Computed values

Calculations on CdIn2Se2Te2 (#5) with SevenNet-l3i5 (machine-learned potential) yield a mean atomic volume of 34 Å^3/atom.
With MACE-MPA-0 (machine-learned potential), we obtain for NbAlMo (#156) a G_VRH of 55.42 GPa, a Young's modulus (Voigt–Reuss–Hill average) of 151.6 GPa, a stiffness matrix element C11 of 301.1 GPa, a stiffness matrix element C12 of 154.3 GPa, a stiffness matrix element C13 of 137.5 GPa and a stiffness matrix element C33 of 258.9 GPa.
Calculations on a two-dimensional structure of HfZrS4 (+2.4% uniaxial strain along a shortest lattice vector) with PBEsol yield a hole conductivity effective mass (directional harmonic mean) of 0.242 m_e, a strain energy per atom of 4.970 meV/atom and a σ2D (uniaxial, tensile positive) of 1.778 N/m.
With PBEsol, we obtain for Fe5Co4Ni (#166) (+2.25% biaxial strain in the (0001) plane, other dimensions held) (remark: doubtful) a strain energy per atom of 16.54 meV/atom.
With PBE+D3(BJ), we obtain for Fe2P-type barium diiodide a D_calc of 5.309 g/cc, an average nearest-neighbor distance ⟨dNN⟩ of 3.528 Å, a lattice parameter a of 9.101 Å, a c lattice constant of 5.117 Å and a minimum nearest-neighbour distance for Ba of 3.434 Å. In experiments on it, a = 9.147, c = 5.173 Å (anti-Fe2P type, powder, high-pressure form). In experiments on BaI2 (Pnma), the density is 5.15 g/cm³ (printed as specific gravity).
Calculations on Zn2SeTe (#160) (-2% biaxial strain in the (0001) plane) with PBEsol yield a mean atomic volume of 24 Å^3/atom.
Calculations on Ge7Si (#146) with SevenNet-l3i5 (machine-learned potential) yield a mean atomic volume of 21 Å^3/atom.
With WC, we obtain for GaBNP (#156) (at 10 GPa) a minimum optical phonon frequency ω_min at the Γ point (imaginary modes negative) of 149.1 1/cm.
With PBE, we obtain for Fe6CoPt (#123) (-1.2% uniaxial strain along [110]) a mean atomic volume of 12 Å^3/atom.
Calculations on InGaSeTe (#69) (+3.6% uniaxial strain along [100]) with SevenNet-0 (machine-learned potential) yield a strain energy per atom of 5.537 meV/atom and a σ_uniaxial (tensile > 0) of 1.691 GPa.
Calculations on normal spinel Mg2SnO4 (Fd-3m) with PBE0 yield a theoretical Eg^dir of 4.252 eV.
Calculations on B20 MnSi (P213) with PBE yield a magnetic moment per atom of 0.5 μB/atom. Experimentally, it has a saturation moment per atom of 0.2 μB (B20, spontaneous moment per Mn; helimagnetic in zero field).
Calculations on Ba2TiSnO6 (#123) (-1.5% biaxial strain in the (001) plane) with PBEsol yield a lattice parameter a of 5.630 Å, a c lattice constant of 4.104 Å, a D_calc of 6.856 g/cc, an average nearest-neighbor distance ⟨dNN⟩ of 2.146 Å, a minimum first-shell distance around Ti of 1.936 Å and a longest Ti bond length in the first coordination shell of 2.052 Å.
With PET-OMat-S (machine-learned potential), we obtain for RuCo2NiSi8 (C2/m) (-2% biaxial strain in the (100) plane) a mean atomic volume of 13 Å^3/atom.
With LDA, we obtain for Ba2ZrTiO6 (#123) (+2% uniaxial strain along [001]) a theoretical Eg^dir of 2.202 eV.
Calculations on RbAuC2N2 (#148) (+1.6% biaxial strain in the (0001) plane) with PBE yield a theoretical Eg^dir of 3.467 eV.
With PBEsol, we obtain for CsScCl4 (#137) (-1% biaxial strain in the (001) plane) a lattice parameter a of 7.068 Å, a c lattice constant of 8.807 Å, a D_calc of 2.413 g/cc, an average nearest-neighbor distance ⟨dNN⟩ of 2.523 Å, a minimum first-shell distance around Cl of 2.320 Å and a longest Cl bond length in the first coordination shell of 2.320 Å.
With LDA, we obtain for δ-molybdenum mononitride (#186) (+2.25% uniaxial strain along [0001]) a density of electronic states g(E) within roughly 0.4 eV on either side of the Fermi level of 0.436 states/eV per atom.
Calculations on Ti2N2O (Cmc21) with PBEsol yield a mean atomic volume of 16 Å^3/atom.
Calculations on InAl5N5Sb (#156) (-1% biaxial strain in the (0001) plane) with r2SCAN yield a density of electronic states g(E) within roughly 0.4 eV on either side of the Fermi level of 0.111 states/eV per atom, a strain energy per atom of 2.979 meV/atom and a mean biaxial stress (tension positive) of -3.452 GPa.
Calculations on GePb2O6 (C2) with AM05 (remark: doubtful: it includes the strain energy of another functional's geometry) yield a formation enthalpy of -1.0 eV atom⁻¹.
Calculations on HfNbN2 (#8) with PET-MAD-S 1.6 (machine-learned potential) yield a bulk modulus K of 231 GPa.
With PBEsol, we obtain for SnGe (#216) a mean atomic volume of 29 Å^3/atom.
With PBE, we obtain for La2YAlO6 (#148) (on the lattice of La2ScAlO6) a theoretical VBM–CBM gap of 4.5 eV.